At the HSE06 on r2SCAN geometries level, an O atom (bonded to 1 In, 1 Ga and 1 Zn; to 1 In, 1 Ga and 2 Zn without the defect; 2.83 Å from the defect) at an O vacancy (charge +2; the missing O was bonded to 3 In and 1 Zn; nearest metals In at 2.2 Å, In at 2.4 Å, Zn at 2.5 Å, In at 2.5 Å and Zn at 3.1 Å) in InGaZnO₄ in the amorphous state (remark: such values missed their lab check; a learned potential made the glass) shows a ¹⁷O C_Q of 4.88 MHz.
According to r²SCAN, an O atom (bonded to 2 In and 2 Zn; 3.37 Å from the defect) at an O vacancy holding one H (charge +1; as H on metal; the missing O was bonded to 4 In; nearest metals In at 2.0 Å, In at 2.2 Å, In at 2.8 Å, In at 3.0 Å and In at 3.6 Å) in amorphous In-Zn oxide (In:Zn = 5:1) (remark: such values missed their lab check; a learned potential made the glass) has a ¹⁷O C_Q of -3.03 MHz and a quadrupole asymmetry parameter η of 0.82.
At the r²SCAN level, an O atom (bonded to 1 In and 2 Ga; 3.16 Å from the defect) at interstitial H (charge -1; as a hydroxyl; nearest metals In at 2.6 Å, In at 2.7 Å, Ga at 2.8 Å, In at 2.8 Å and In at 3.0 Å) in In-Ga-O in the amorphous phase (In:Ga at. ratio 1:1) (remark: such values missed their lab check; a learned potential made the glass; the structure isn't a minimum in HSE06; metals trap two of the electrons, and in HSE06 such forms are almost never as stable as charge +1; includes a lasting rearrangement of the glass) shows a ¹⁷O C_Q of 4.69 MHz and a quadrupole asymmetry parameter η of 0.55.
According to r²SCAN, an O atom (bonded to 1 In and 2 Ga; to 1 In, 2 Ga and 1 Zn without the defect; 3.82 Å from the defect) at an O vacancy (charge +2; the missing O was bonded to 1 In and 2 Ga; nearest metals In at 2.2 Å, Ga at 2.2 Å, Ga at 2.3 Å, In at 3.4 Å and Zn at 3.4 Å) in amorphous 2:3:1 indium-gallium-zinc oxide (remark: such values missed their lab check; a learned potential made the glass) has a ¹⁷O C_Q of 3.05 MHz and a quadrupole asymmetry parameter η of 0.47.
According to LAK on r2SCAN geometries, an O atom (bonded to 1 In and 3 Zn; 2.95 Å from the defect) at an O vacancy (charge +2; the missing O was bonded to 2 In and 1 Zn; nearest metals In at 2.3 Å, Zn at 2.3 Å, In at 2.7 Å, Zn at 2.8 Å and Zn at 2.9 Å) in In-Zn-O in the amorphous phase (In:Zn at. ratio 1:3) (remark: such values missed their lab check; a learned potential made the glass) has a ¹⁷O C_Q of 2.66 MHz.
At the LAK on r2SCAN geometries level, an O atom (bonded to 1 Ga and 3 Zn; 3.54 Å from the defect) at an O vacancy holding one H (charge -1; as H on metal; the missing O was bonded to 1 In and 2 Ga; nearest metals Ga at 1.8 Å, Ga at 2.0 Å, Ga at 2.8 Å, In at 3.0 Å and Zn at 3.3 Å) in amorphous 1:3:2 indium-gallium-zinc oxide (remark: such values missed their lab check; a learned potential made the glass; metals trap two of the electrons, and in HSE06 such forms are almost never as stable as charge +1; includes a lasting rearrangement of the glass) shows a ¹⁷O C_Q of 2.82 MHz.
At the HSE06 on r2SCAN geometries level, an O atom (bonded to 2 In, 1 Ga and 1 Zn; 2.83 Å from the defect) at an O vacancy (charge 0; the missing O was bonded to 1 In, 1 Ga and 1 Zn; nearest metals Ga at 1.4 Å, In at 1.8 Å, Zn at 2.4 Å, Zn at 3.2 Å and Zn at 3.3 Å) in amorphous In-Ga-Zn oxide (In:Ga:Zn = 1:1:2) (remark: such values missed their lab check; a learned potential made the glass) shows a ¹⁷O C_Q of 1.39 MHz.
At the LAK on r2SCAN geometries level, an O atom (bonded to 1 In and 2 Ga; 2.93 Å from the defect) at interstitial H (charge -1; as H on metal; nearest metals Ga at 1.6 Å, In at 2.7 Å, Zn at 2.8 Å, In at 3.1 Å and Ga at 3.5 Å) in amorphous In-Ga-Zn oxide (In:Ga:Zn = 2:2:1) (remark: such values missed their lab check; a learned potential made the glass; usually not the lowest form at this charge; includes a lasting rearrangement of the glass) shows a ¹⁷O C_Q of 3.65 MHz.
At the r²SCAN level, an O atom (bonded to 4 Zn; 2.78 Å from the defect) at an O vacancy holding one H (charge -1; as H on metal; the missing O was bonded to 1 In and 3 Zn; nearest metals Zn at 1.8 Å, Zn at 2.2 Å, In at 2.3 Å, Zn at 2.5 Å and Zn at 3.1 Å) in In-Zn-O in the amorphous phase (In:Zn at. ratio 1:5) (remark: such values missed their lab check; a learned potential made the glass; it may ionize in a larger cell; metals trap two of the electrons, and in HSE06 such forms are almost never as stable as charge +1; the sign means little, as η is near 1) shows a ¹⁷O C_Q of 1.81 MHz and a quadrupole asymmetry parameter η of 0.96.
At the LAK on r2SCAN geometries level, an O atom (bonded to 1 In, 1 Ga and 2 Zn at 1.89 to 2.23 Å) in amorphous 3:1:1 indium-gallium-zinc oxide (defect-free, quenched sample 3) (remark: such values missed their lab check; a learned potential made the glass) shows a ¹⁷O C_Q of -1.94 MHz.
At the LAK on r2SCAN geometries level, an O atom (bonded to 1 In and 3 Zn; 2.92 Å from the defect) at an O vacancy holding two H (charge +2; as one H on metal and a hydroxyl; the missing O was bonded to 1 In and 2 Zn; nearest metals Zn at 1.9 Å, In at 2.2 Å, Zn at 2.4 Å, In at 3.1 Å and Zn at 3.6 Å) in amorphous 2:1:3 indium-gallium-zinc oxide (remark: such values missed their lab check; a learned potential made the glass) shows a ¹⁷O C_Q of 1.59 MHz.
At the LAK on r2SCAN geometries level, an O atom (neighbours Ga at 1.86 Å (which has 4 O), Ga at 1.94 Å (5 O), Ga at 2.13 Å (5 O), Zn at 2.17 Å (5 O); 3.79 Å from the defect) at an O vacancy holding one H (charge +1; as H on metal; the missing O was bonded to 1 In, 1 Ga and 2 Zn; nearest metals In at 1.9 Å, Zn at 2.0 Å, Zn at 2.1 Å, Ga at 2.2 Å and Ga at 3.6 Å) in amorphous 2:1:1 indium-gallium-zinc oxide (remark: such values missed their lab check; a learned potential made the glass) shows a ¹⁷O C_Q of 3.44 MHz and a quadrupole asymmetry parameter η of 0.34.
At the LAK on r2SCAN geometries level, an O atom (neighbours Ga at 1.81 Å (which has 5 O), Ga at 1.83 Å (4 O), Zn at 1.92 Å (4 O); 3.01 Å from the defect) at an O vacancy holding one H (charge -1; as H on metal; the missing O was bonded to 2 Ga and 1 Zn; nearest metals Ga at 1.7 Å, Zn at 1.8 Å, Ga at 2.5 Å, Zn at 3.1 Å and Zn at 3.3 Å) in amorphous Ga-Zn oxide (Ga:Zn = 1:5) (remark: such values missed their lab check; a learned potential made the glass; metals trap two of the electrons, and in HSE06 such forms are almost never as stable as charge +1) shows a ¹⁷O C_Q of 3.51 MHz and a quadrupole asymmetry parameter η of 0.47.
At the r²SCAN level, an O atom (bonded to 2 In and 2 Zn at 1.98 to 2.24 Å) in amorphous 5:1:3 indium-gallium-zinc oxide (defect-free, quenched sample 4) (remark: such values missed their lab check; a learned potential made the glass; the sign means little, as η is near 1) shows a ¹⁷O C_Q of 1.53 MHz and a quadrupole asymmetry parameter η of 1.
At the HSE06 on r2SCAN geometries level, an O atom (bonded to 4 Ga at 1.97 to 2.24 Å) in Ga₂O₃ in the amorphous state (defect-free, quenched sample 2) (remark: such values missed their lab check; a learned potential made the glass) shows a ¹⁷O C_Q of 3.13 MHz.
According to r2SCAN with semicore states, an O atom (bonded to 2 In and 1 Ga at 1.82 to 2.28 Å) in In-Ga-O in the amorphous phase (In:Ga at. ratio 3:1) (defect-free, quenched sample 3) (remark: such values missed their lab check; a learned potential made the glass) has a ¹⁷O C_Q of 1.57 MHz.
According to r²SCAN, an O atom (bonded to 1 In, 1 Ga and 2 Zn at 1.88 to 2.38 Å) in amorphous 3:1:2 indium-gallium-zinc oxide (defect-free, quenched sample 7) (remark: such values missed their lab check; a learned potential made the glass) has a ¹⁷O C_Q of 2.67 MHz and a quadrupole asymmetry parameter η of 0.78.
At the HSE06 on r2SCAN geometries level, an O atom (bonded to 1 In, 2 Ga and 1 Zn; 2.69 Å from the defect) at interstitial H (charge -1; as H on metal; nearest metals Zn at 1.6 Å, Ga at 1.8 Å, Ga at 2.7 Å, Ga at 3.4 Å and Ga at 3.4 Å) in amorphous 1:4:1 indium-gallium-zinc oxide (remark: such values missed their lab check; a learned potential made the glass; usually not the lowest form at this charge; the sign means little, as η is near 1) shows a ¹⁷O C_Q of 4.33 MHz.
At the LAK on r2SCAN geometries level, an O atom (bonded to 3 In and 1 Ga; 3.37 Å from the defect) at an O vacancy holding two H (charge +2; as one H on metal and a hydroxyl; the missing O was bonded to 4 In; nearest metals In at 2.1 Å, In at 2.2 Å, In at 2.3 Å, In at 2.3 Å and In at 3.4 Å) in amorphous 10:1:1 indium-gallium-zinc oxide (remark: such values missed their lab check; a learned potential made the glass) shows a ¹⁷O C_Q of -2.22 MHz.
According to HSE06 on r2SCAN geometries, an O atom (bonded to 1 In and 3 Zn; 3.32 Å from the defect) at interstitial H (charge -1; as H on metal; nearest metals Zn at 1.7 Å, Zn at 1.8 Å, In at 2.8 Å, Zn at 2.9 Å and Zn at 3.1 Å) in In-Zn-O in the amorphous phase (In:Zn at. ratio 1:1) (remark: such values missed their lab check; a learned potential made the glass; usually not the lowest form at this charge) has a ¹⁷O C_Q of -1.74 MHz.
According to r²SCAN, an O atom (bonded to 1 In and 3 Zn at 1.92 to 2.14 Å) in amorphous 5:1:6 indium-gallium-zinc oxide (defect-free, quenched sample 2) (remark: such values missed their lab check; a learned potential made the glass) has a ¹⁷O C_Q of -3.25 MHz and a quadrupole asymmetry parameter η of 0.60.
According to LAK on r2SCAN geometries, an O atom (bonded to 2 In and 2 Zn at 1.95 to 2.22 Å) in amorphous In-Ga-Zn oxide (In:Ga:Zn = 1:1:4) (defect-free, quenched sample 3) (remark: such values missed their lab check; a learned potential made the glass) has a ¹⁷O C_Q of -1.95 MHz.
At the HSE06 on r2SCAN geometries level, an O atom (bonded to 1 In and 2 Ga; 3.30 Å from the defect) at an O vacancy holding two H (charge +2; as one H on metal and a hydroxyl; the missing O was bonded to 4 In; nearest metals In at 2.1 Å, In at 2.2 Å, In at 2.3 Å, In at 2.6 Å and In at 3.6 Å) in In-Ga-O in the amorphous phase (In:Ga at. ratio 2:1) (remark: such values missed their lab check; a learned potential made the glass) shows a ¹⁷O C_Q of 5.00 MHz.
According to HSE06 on r2SCAN geometries, an O atom (bonded to 3 Ga; 2.55 Å from the defect) at an O vacancy (charge +2; the missing O was bonded to 2 In and 2 Ga; nearest metals In at 2.1 Å, Ga at 2.4 Å, Ga at 2.5 Å, In at 2.5 Å and Ga at 3.6 Å) in In-Ga-O in the amorphous phase (In:Ga at. ratio 1:2) (remark: such values missed their lab check; a learned potential made the glass) has a ¹⁷O C_Q of 4.39 MHz.
According to HSE06 on r2SCAN geometries, an O atom (bonded to 3 In and 1 Zn; 3.08 Å from the defect) at an O vacancy (charge +2; the missing O was bonded to 2 In and 1 Zn; nearest metals In at 2.3 Å, In at 2.4 Å, Zn at 2.8 Å, In at 2.8 Å and In at 3.1 Å) in amorphous 2:1:2 indium-gallium-zinc oxide (remark: such values missed their lab check; a learned potential made the glass; the sign means little, as η is near 1) has a ¹⁷O C_Q of -2.14 MHz.
According to HSE06 on r2SCAN geometries, an O atom (bonded to 3 In; to 4 In without the defect; 3.20 Å from the defect) at an O vacancy holding one H (charge +1; as H on metal; the missing O was bonded to 3 In and 1 Ga; nearest metals In at 1.9 Å, In at 2.5 Å, In at 2.6 Å, Ga at 2.7 Å and Zn at 3.0 Å) in amorphous 1:2:1 indium-gallium-zinc oxide (remark: such values missed their lab check; a learned potential made the glass; includes a lasting rearrangement of the glass) has a ¹⁷O C_Q of 3.46 MHz.
According to r²SCAN, an O atom (bonded to 1 Ga and 2 Zn; 3.14 Å from the defect) at an O vacancy (charge +2; the missing O was bonded to 2 Ga and 2 Zn; nearest metals Ga at 2.5 Å, Zn at 2.6 Å, Zn at 3.0 Å, Ga at 3.1 Å and Zn at 3.1 Å) in Ga-Zn-O in the amorphous phase (Ga:Zn at. ratio 1:1) (remark: such values missed their lab check; a learned potential made the glass) has a ¹⁷O C_Q of 3.96 MHz and a quadrupole asymmetry parameter η of 0.40.
At the HSE06 on r2SCAN geometries level, an O atom (bonded to 4 Zn at 1.95 to 2.01 Å) in amorphous 1:3:6 indium-gallium-zinc oxide (defect-free, quenched sample 1) (remark: such values missed their lab check; a learned potential made the glass) shows a ¹⁷O C_Q of 1.65 MHz.
According to r2SCAN with semicore states, an O atom (bonded to 3 Ga at 1.81 to 1.97 Å) in Ga-Zn-O in the amorphous phase (Ga:Zn at. ratio 2:1) (defect-free, quenched sample 2) (remark: such values missed their lab check; a learned potential made the glass) has a ¹⁷O C_Q of 4.64 MHz.